DFT results

Calculations on vanadium (V, which isn't a vacancy) on Si's site in zinc-blende GeSi in F-43m with DFT (r2SCAN) (remark: this charge state isn't settled) yield a Q_Bader(V), q = 0 of 1.02 e.